DFT results

tetragonal thallium periodate (TlIO4) (I41/a), (100) surface plane, 8.8 Å slab | DFT (LDA) | conduction band minimum below the vacuum level: 4.7 eV
orthorhombic Ba2PtSi (Amm2), (010) surface plane, 10.1 Å slab | PET-OMat-S (machine-learned potential) | surface formation energy: 0.5 J m⁻²
monoclinic Zr5Ru (C2/m) | hybrid DFT (HSE06) | N(E) within ~0.4 eV of EF: 0.839 states/eV per atom
NiAs-type titanium monoselenide (P63/mmc), substitutional vanadium on the titanium site, substitution level 1/18 | DFT-PBEsol | N(E) within ~0.4 eV of EF: 0.632 states/eV per atom
hexagonal Be2Hf (P6/mmm), (11-20) surface plane, 3.8 Å slab | DFT (r2SCAN) | mean nearest-neighbor separation: 2.315 Å | separation of the film's two opposite outermost atomic planes: 2.096 Å | min. internuclear distance: 2.214 Å
hexagonal Hf6PdGa2 (P-62m), (10-10) surface plane, 13.5 Å slab | SevenNet-l3i5 (machine-learned potential) | surface formation energy: 1.3 J m⁻²
trigonal Zr2TiS6 (P-3m1), N_S (site 2 of 3), substitution level 1/24 | r2SCAN+D3(BJ)-ATM (remark: doubtful) | total spin moment per cell: 0.333 μ_B | largest atomic spin magnetic moment: 0.054 μ_B
Y3NiIn3Sn2 (P-62m) | SevenNet-0 (machine-learned potential) | G_VRH: 9.88 GPa | VRH-averaged elastic modulus E: 28.02 GPa | stiffness matrix element C11: 61.60 GPa | stiffness matrix element C12: 51.52 GPa | stiffness matrix element C13: 50.45 GPa | stiffness matrix element C33: 89.20 GPa
monoclinic SnPt3S3Se5 (Pm) | B1WC | calculated maximum gap around the Fermi energy: 0.937 eV | calculated occupied-unoccupied gap: 0.937 eV
Sr3V2O8 (R-3m) | WC (remark: doubtful: it includes the strain energy of another functional's geometry) | E_form: -2.9 eV per atom
KNa2Ga3Te6 (C2/m) | OFR2 (remark: doubtful: it includes the strain energy of another functional's geometry) | E_form: -0.5 eV per atom
rhombohedral Y2SnC (R-3m) | hybrid DFT (HSE06) | N(E) within ~0.2 eV of EF: 0.234 states/eV per atom | average band velocity magnitude at EF: 7.672 10⁵ m/s
MgRuGa, film with its surfaces parallel to the (100) planes, approximately 10 Å thick, indexed in the unit cell of the ordered structure | hybrid DFT (HSE06) | calculated band gap Eg: 0.0 eV
orthorhombic Cu4InGaAl2S8 (Amm2) | DFT (r2SCAN) | threshold energy for strong absorption (10 per micrometer): 2.793 eV | reflectivity at 589 nm: 23.59 % | 589 nm refractive index: 2.870 | k at 589 nm: 0.217 | 193 nm refractive index: 2.331 | k at 193 nm: 1.541
triclinic Na3Cu3P2Se8 (P1) | PBEsol+D3 | me*: 0.20 m0
rhombohedral LiLa2FeO6 (R-3), S_O, S doping level: 16.7% | DFT-PBEsol (remark: not the ground state) | total spin moment per cell: 3 μ_B | largest atomic spin magnetic moment: 2.216 μ_B
monoclinic KSnFI2 (P21/m), Br_I (5-fold site), substitution level 1/12 | r2SCAN+D3(BJ) | a-axis lattice constant: 8.227 Å | unit cell dimension b: 4.471 Å | length of lattice vector c: 9.133 Å | average bond length at the dopant site (2 nearest neighbors): 2.995 Å | change in average atomic volume: -1.120 %
CaTiF5 (C2/c), S substituting for F (site 1 of 3), 1 in 20 | HISS | calculated occupied-unoccupied gap: 1.342 eV | total spin moment per cell: 3 μ_B | largest atomic spin magnetic moment: 0.765 μ_B
tetragonal MnFe3 (I4/mmm), (100) surface plane, 3.4 Å slab | PET-OMat-S (machine-learned potential) | surface formation energy: 2.4 J m⁻²
trigonal ordered Sn0.375Ge0.3125Si0.3125 (P3m1), Sb_Ge (site 3 of 5), substitution level 1/15 | DFT-PBEsol | substitution energy: 0.5 eV
HfVS2Se2, 2D slab | DFT (r2SCAN) | N(E) within ~0.4 eV of EF: 0.372 states/eV per atom | electron spin polarization in an energy window around EF: 78.14 % | largest atomic spin magnetic moment: 1.350 μ_B
hexagonal Ag2In (P-6m2), neutral V_Ag (site 3 of 4), 48-atom simulation cell, Ag-rich chemical potentials | PET-MAD-S 1.6 (machine-learned potential) | defect formation enthalpy ΔHf: 1.0 eV
Ag5Al, (11-20) film, about 9 Å thick ({110} on the underlying cubic axes) | HISS | calculated band gap Eg: 0.0 eV
cubic Ir7Co (Fm-3m), Mn_Co, substitution level 1/4 | mTASK (remark: doubtful) | total spin moment per cell: 15.32 μ_B
orthorhombic NbW2MoS8 (Imm2), neutral V_S (site 3 of 4), 24-atom simulation cell | GFN1-xTB (tight binding) | N(E) within ~0.4 eV of EF: 0.401 states/eV per atom
trigonal FeIr2 (P-3m1), (11-20) surface plane, 4.0 Å slab | PBEsol+DMFT | calculated band gap Eg: 0.0 eV
low-cristobalite beryllium fluoride | hybrid DFT (HSE06) | a-axis lattice constant: 4.843 Å | length of lattice vector c: 6.685 Å | density: 1.992 g/cm3 | mean nearest-neighbor separation: 1.546 Å | min. internuclear distance: 1.546 Å; vs experiment: BeF2 (amorphous, vitreous): density 2 g/cm³
Mg6Sn5Bi (C2/m), neutral Mg vacancy (next to 2 Bi, 4 Mg and 6 Sn), 24-atom cell, from the pure elements | PET-MAD-S 1.6 (machine-learned potential) (remark: doubtful: it relaxed to a cell whose proportions differ from the given one's by over 8%) | defect formation enthalpy ΔHf: 0.4 eV
MoAl4 (I4/m), (100) surface, 13.1 Å film | DFT (r2SCAN) | mean nearest-neighbor separation: 2.658 Å | separation of the film's two opposite outermost atomic planes: 12.51 Å | min. internuclear distance: 2.615 Å
monoclinic SnGeSeTe (Cc), (010) surface plane, 8.4 Å slab | HISS | calculated band gap Eg: 1.1 eV
CsRb4F5 (C2/m) | DFT-PBEsol | E_form: -2.7 eV per atom
glaserite-type K3YbV2O8 | LDA+U | calculated maximum gap around the Fermi energy: 3.303 eV | calculated occupied-unoccupied gap: 0.000 eV